| crystal | symmetry | functional | result |
|---|---|---|---|
| VNb3S6 | P6_322 | r2SCAN | states at the Fermi level per eV per atom of its element (Nb 4d) 0.030; states at the Fermi level per eV per atom of its element (V 3d) 0.17; states at the Fermi level per eV per atom of its element (S 3p) 0.013 |
| MnTl2Sb2Se6 | C2/m | r2SCAN+rVV10 | states at the Fermi level per eV per atom of its element (Tl 6s) 0.070; states at the Fermi level per eV per atom of its element (Tl 6p) 0.12; states at the Fermi level per eV per atom of its element (Mn 3d) 0.54; states at the Fermi level per eV per atom of its element (Sb 5s) 0.25; states at the Fermi level per eV per atom of its element (Sb 5p) 0.043; states at the Fermi level per eV per atom of its element (Se 4p) 0.53 |
| Sc3As | Cmcm | r2SCAN | states at the Fermi level per eV per atom of its element (Sc 3d) 0.88; states at the Fermi level per eV per atom of its element (As 4s) 0.007; states at the Fermi level per eV per atom of its element (As 4p) 0.074 |
| Al5NiY3 | P-62m | r2SCAN | states at the Fermi level per eV per atom of its element (Y 4d) 0.42; states at the Fermi level per eV per atom of its element (Ni 3d) 0.22; states at the Fermi level per eV per atom of its element (Al 3p) 0.17 |
| Au2Pd2Fe | I4/mmm | r2SCAN | states at the Fermi level per eV per atom of its element (Fe 3d) 0.70; states at the Fermi level per eV per atom of its element (Pd 4d) 0.21; states at the Fermi level per eV per atom of its element (Au 5d) 0.089 |
| Ba2Ag6AuZn | C2/m | r2SCAN | states at the Fermi level per eV per atom of its element (Ba 5d) 0.80; states at the Fermi level per eV per atom of its element (Ag 4d) 0.051; states at the Fermi level per eV per atom of its element (Au 5d) 0.064; states at the Fermi level per eV per atom of its element (Zn 3d) 0.009 |
| SnSr | Cmcm | r2SCAN | states at the Fermi level per eV per atom of its element (Sr 4d) 0.40; states at the Fermi level per eV per atom of its element (Sn 5s) 0.032; states at the Fermi level per eV per atom of its element (Sn 5p) 0.24 |
| Rh6Mg5Ge | Immm | r2SCAN | states at the Fermi level per eV per atom of its element (Rh 4d) 0.46; states at the Fermi level per eV per atom of its element (Ge 4s) 0.031; states at the Fermi level per eV per atom of its element (Ge 4p) 0.32 |